compound & space group & functional & result \\
\hline
HfWGa & Pmmn & r2SCAN & elastic constant (C11) 235 GPa; elastic constant (C12) 205 GPa; elastic constant (C13) 99.8 GPa; elastic constant (C22) 237 GPa; elastic constant (C23) 108 GPa; elastic constant (C33) 342 GPa \\
Y3Pt2AuIn3 & P-62m & r2SCAN & elastic constant (C11) 171 GPa; elastic constant (C12) 65.0 GPa; elastic constant (C13) 88.2 GPa; elastic constant (C33) 120 GPa; elastic constant (C44) 58.2 GPa \\
MgNiF5 & #14 & r²SCAN+U & elastic constant (C46) 14.0 GPa \\
Y2ScCrS6 & #14 & r2SCAN & elastic constant (C44) 52.8 GPa; elastic constant (C55) 28.4 GPa; elastic constant (C66) 57.3 GPa; elastic constant (C15) -0.2 GPa; elastic constant (C25) 2.3 GPa; elastic constant (C35) -1.8 GPa \\
Er2CuB4O10 & #14 & r2SCAN & elastic constant (C44) 130 GPa; elastic constant (C55) 118 GPa; elastic constant (C66) 104 GPa; elastic constant (C15) -11.1 GPa; elastic constant (C25) -3.2 GPa; elastic constant (C35) 0.1 GPa \\
CaInGaBi & #47 & r²SCAN+rVV10 & elastic constant (C44) 21.8 GPa; elastic constant (C55) 19.3 GPa; elastic constant (C66) 16.7 GPa \\
In2Ga4Al & #65 & r2SCAN & elastic constant (C11) 60.7 GPa; elastic constant (C12) 53.7 GPa; elastic constant (C13) 43.1 GPa; elastic constant (C22) 57.3 GPa; elastic constant (C23) 52.6 GPa; elastic constant (C33) 61.9 GPa \\
urusovite (CuAlO(AsO4)) & - & r2SCAN & elastic constant (C11) 141 GPa; elastic constant (C12) 51.6 GPa; elastic constant (C13) 54.0 GPa; elastic constant (C22) 138 GPa; elastic constant (C23) 35.2 GPa; elastic constant (C33) 107 GPa \\